Calculated properties

1. orthorhombic LuTiNO<sub>2</sub> (space group I2<sub>1</sub>2<sub>1</sub>2<sub>1</sub>, no. 24), on the lattice of LaTiNO2: HISS calculated electronic band gap 3.00 eV